First-principles data

compound  space group  method  remark  result
RhPt  R3̄m  BLYP  doubtful: it includes the strain energy of another functional's geometry  formation energy 0.04 eV per atom
GaAl₃N₃P  P3m1  DFT-PBE  -  lattice constant a 3.311 Å; lattice constant c 11.00 Å
BaSrHfTiO₆  Pmmm  vdW-DF-cx  -  volume 13.2 Å³ per atom
GeSb₂Se₂Te₂  R3m  DFT-HSE06  doubtful: the gap is so narrow that the bands may be crossed or inverted  calculated smallest direct gap 0.074 eV